Simulation summary

According to harmonic transition-state theory on rev-vdW-DF2, the reaction AlCl3* → AlCl2* + Cl* on Al/Sc-terminated Al3Sc(111) precovered with 2.5 Me-amd per nm² (2.03 nm² cell, Me-amd: N,N'-dimethylacetamidinate) (remark: this method missed its lab check on clean surfaces' barriers; the saddle has no imaginary mode on a rigid slab; the layer rearranges into a higher form than its reference, and a lower one may exist; may be too fast, as any rise to the separated fragments isn't counted) has a log10 γ (reaction probability per gas-phase collision with the surface, no blocking by the layer, 300 °C) of 0.0.
At the harmonic transition-state theory on optB88-vdW//rev-vdW-DF2 level, the reaction Si2H6* → 2 SiH3* on Ni/Si-terminated NiSi(111) precovered with 1.3 iPr-amd per nm² (1.54 nm² cell, iPr-amd: N,N'-diisopropylacetamidinate) (remark: the same calculation in rev-vdW-DF2 missed its lab check on clean surfaces' barriers; any barrier to entering the layer is left out) shows a log10 γ (reaction probability per gas-phase collision with the surface, no blocking by the layer, 300 °C) of -6.9.